Calculated properties

amorphous SiO2 with one OH group per six Si atoms (Si36O75H6 model), reaction Si-OH + HF → Si-F + H2O of one molecule with one Si-OH bond, at one 1.6 Å bond picked for a low product, with the attacked Si bonded to 4 O, and the leaving O to 1 H and 1 Si at an angle of 118° to the bond, before the molecule comes by r²SCAN+rVV10 (remark: the glass is a bond-switching model) → Bader charge on the attacked Si atom 3.27 e, net Bader charge on the departing O -1.48 e
regular Si-O bond near the interface of SiO2 on Si0.75Ge0.25(001) strained to Si, 0.6 Å into the Si0.75Ge0.25 from interface 1, total charge 0, reaction: Si-O + H2 → Si-H + H-O by r²SCAN+rVV10 + transition-state theory with a kT/h prefactor (remark: one path at one site in one model; the reactants have a lower arrangement; not checked against measurements) → log10 of the zero-point-energy-corrected forward reaction frequency in Hz (s⁻¹) at 125 °C -16.7, log10 of the zero-point-energy-corrected forward reaction frequency in Hz (s⁻¹) at 400 °C -4.4
Ca-doped wurtzite ZnS with Ca on 16.7% of cation sites, fully relaxed, single Zn40Ca8S48 SQS, single domain by DFT-PBEsol (remark: not checked against measurements) → piezoelectric tensor element e31 -0.26 C m⁻², piezoelectric tensor element e15 -0.16 C m⁻², piezoelectric stress constant e31,f of a clamped thin film -0.67 C m⁻²
conversion of the ring species cyclo[CH2CH2CH2CH2CH2CH2]* to cyclo[CH2CH2CH2CH2CH2CH]* with release of H* onto Ru(0001) by harmonic transition-state theory on r²SCAN+rVV10//rev-vdW-DF2 (remark: the same calculation in rev-vdW-DF2 missed its lab check on barriers) → log10 of the rate constant of the forward reaction in s⁻¹ at 200 °C 6.9, log10 of the rate constant of the forward reaction in s⁻¹ at 300 °C 7.9, log10 of the rate constant of the forward reaction in s⁻¹ at 400 °C 8.6, log10 of the backward rate constant in site⁻¹ s⁻¹ at 300 °C and unit coverages 5.5, log10 of the reactive sticking coefficient at 300 °C -0.1